{"compound": "RbSbO2", "space_group": "No. 15", "system": "(11-1) surface plane, top layer O, then Sb, from the bulk band edges", "method": "r2SCAN", "electron affinity [eV]": 2.6}
{"compound": "HgAg2GeS4", "space_group": "No. 7", "system": "(010) surface plane, top layer 2 S, then AgHg, from the bulk band edges", "method": "HSE06", "electron affinity [eV]": 4.8}
{"compound": "ordered Mg0.5Cd0.5SnP2", "space_group": "No. 82", "system": "(101) surface plane, top layer a half layer of P, then Cd, P and Sn, from the bulk band edges", "method": "HSE06", "electron affinity [eV]": 3.5}
{"compound": "BiAgBa3O6", "space_group": "No. 167", "system": "(01-12) surface plane, top layer a half layer of Bi, then O, from the bulk band edges", "method": "HSE06", "electron affinity [eV]": 2.3}
{"compound": "CaN2F2", "space_group": "C2/m", "system": "(10-2) surface, ending in NF over Ca, from the bulk band edges", "method": "HSE06", "electron affinity [eV]": 1.3}
{"compound": "ordered Ge0.5Si0.5O2", "space_group": "No. 152", "system": "(01-11) surface plane, top layer a half layer of GeO2, then GeO2 and Si, from the bulk band edges", "method": "r2SCAN", "electron affinity [eV]": 3.0}
{"compound": "NbSbF10", "space_group": "P-1", "system": "(01-4) surface, ending in 4 F (out of 7 F) over 3 F (out of 7 F) and Nb2Sb2F6, from the bulk band edges", "method": "r2SCAN+rVV10", "electron affinity [eV]": 5.5}
{"compound": "Ga-1212 (GaCu2YSr2O7)", "system": "(411) surface plane, top layer O, then O (out of Cu2O5) and Sr, from the bulk band edges", "method": "HSE06", "electron affinity [eV]": 2.4}